Calculated properties

Q: What does DFT-PBEsol give for trigonal Ta3NbW2C3 (P3m1, #156) (P3m1 configuration, 0% heteroatomic pairs)?
A: The average DOS within approximately ±0.4 eV of the Fermi level is 0.366 states/eV per atom.

Q: What does DFT-PBEsol give for orthorhombic ZrNbFe2P2 (Pmn2_1, #31) ([001]–[010] shear strain: +3%) (remark: doubtful: the average over energy may be far from the value at the Fermi level itself, and can even change the other way)?
A: The average DOS within approximately ±0.4 eV of the Fermi level is 0.650 states/eV per atom.

Task: estimate the rev-vdW-DF2 result for trigonal Pb2Bi2S5 (P-3m1, #164) (P-3m1 configuration, 0% heteroatomic pairs).
Answer: average DOS within approximately ±0.4 eV of the Fermi level 0.449 states/eV per atom and relative energy vs. the P-3m1 ordering with 29% heteroatomic pairs 139.5 meV/atom

Task: estimate the DFT-PBEsol result for L10 RhMn (P4/mmm).
Answer: average DOS within approximately ±0.4 eV of the Fermi level 1.158 states/eV per atom, shear modulus (VRH average) 136.9 GPa, E_Hill 332.7 GPa, maximum site-projected spin moment 2.499 μ_B, ν_VRH 0.216 and longitudinal wave speed c_L in a polycrystal 6.021 km/s
Experiment gives it an ordered moment of 2.3 μB (tetragonal CuAu (L1_0) type, for Mn, 77 K, neutron diffraction).

Task: estimate the DFT-PBEsol result for tetragonal Nb3Fe2Ni (I4/mmm, #139) (at the lattice parameters of Hf3Fe2Ni).
Answer: average DOS within approximately ±0.4 eV of the Fermi level 1.161 states/eV per atom, spin polarization near the Fermi level 24.98 % and maximum site-projected spin moment 1.443 μ_B

Task: estimate the DFT (LDA) result for Ge3In2Te6 (R-3m).
Answer: average DOS within approximately ±0.4 eV of the Fermi level 0.308 states/eV per atom

Q: What does DFT-r2SCAN give for tetragonal PtPdSb4 (P4/mmm, #123)?
A: The average DOS within approximately ±0.4 eV of the Fermi level is 0.309 states/eV per atom.

Q: What does BEEF-vdW give for Pt10AlGaAs2 (I4/mmm) (on the lattice of Ni10AlGaAs2)?
A: The average DOS within approximately ±0.4 eV of the Fermi level is 0.132 states/eV per atom.

Task: estimate the DFT-r2SCAN result for orthorhombic tungsten disilicide (WSi2) (Pnma, #62) ((001)-plane biaxial strain: +0.8%).
Answer: average DOS within approximately ±0.4 eV of the Fermi level 0.092 states/eV per atom, energy difference ΔE with respect to the unstrained lattice 2.547 meV/atom and average in-plane stress (tensile positive) 3.538 GPa

Q: What does rev-vdW-DF2 give for monoclinic WSn3Se8 (P2/m, #10)?
A: The average DOS within approximately ±0.4 eV of the Fermi level is 0.313 states/eV per atom.

Q: What does DFT (LDA) give for monoclinic FeIrZn4 (C2/m, #12)?
A: The average DOS within approximately ±0.4 eV of the Fermi level is 0.585 states/eV per atom and the maximum site-projected spin moment is 2.442 μ_B.

Task: estimate the AM05 result for tetragonal PbCoS2 (P4/nmm, #129) (alternating spin-up and spin-down (110) planes).
Answer: average DOS within approximately ±0.4 eV of the Fermi level 0.566 states/eV per atom

Task: estimate the DFT-r2SCAN result for trigonal Ga5Sb3N7As (P3m1, #156).
Answer: average DOS within approximately ±0.4 eV of the Fermi level 0.298 states/eV per atom

Task: estimate the N12 result for orthorhombic TaNbB4 (Pmmm, #47) (remark: doubtful).
Answer: average DOS within approximately ±0.4 eV of the Fermi level 0.328 states/eV per atom

Task: estimate the DFT-r2SCAN result for trigonal Pt2PdMn3 (P3m1, #156) (NSP calculation).
Answer: average DOS within approximately ±0.4 eV of the Fermi level 1.356 states/eV per atom

Task: estimate the SCAN result for LiScPdGe (P4222).
Answer: average DOS within approximately ±0.4 eV of the Fermi level 0.449 states/eV per atom

Task: estimate the r²SCAN+rVV10 result for monoclinic Si8Ge3C3Sn2 (Pm, #6) (at 4.5 GPa).
Answer: average DOS within approximately ±0.4 eV of the Fermi level 0.101 states/eV per atom

Q: What does HSE12s give for orthorhombic MgSc5Cu3Ni3 (Imm2, #44)?
A: The average DOS within approximately ±0.4 eV of the Fermi level is 0.528 states/eV per atom.

Task: estimate the DFT (LDA) result for rhombohedral Pt3NiTe8 (R-3m, #166) (at the lattice parameters of Pt3NiSe8).
Answer: average DOS within approximately ±0.4 eV of the Fermi level 0.482 states/eV per atom

Task: estimate the DFT-r2SCAN result for Co2BC3 (Fmmm).
Answer: average DOS within approximately ±0.4 eV of the Fermi level 0.431 states/eV per atom

Task: estimate the r²SCAN+rVV10 result for Ti5CrMn6 (Immm).
Answer: average DOS within approximately ±0.4 eV of the Fermi level 0.945 states/eV per atom

Task: estimate the DFT-r2SCAN result for orthorhombic LaYMnRh2 (Imm2, #44).
Answer: average DOS within approximately ±0.4 eV of the Fermi level 0.658 states/eV per atom, spin polarization near the Fermi level -16.64 %, maximum site-projected spin moment 4.011 μ_B and total energy with respect to the Pmmm-ordered phase -4.291 meV/atom

Q: What does N12 give for tetragonal Mn2Ni9Sb (P4/mmm, #123)?
A: The average DOS within approximately ±0.4 eV of the Fermi level is 1.007 states/eV per atom, the spin polarization near the Fermi level is 8.64 % and the maximum site-projected spin moment is 3.129 μ_B.

Task: estimate the DFT-r2SCAN result for orthorhombic Ta2WCo5Ni4 (Pmm2, #25).
Answer: average DOS within approximately ±0.4 eV of the Fermi level 0.570 states/eV per atom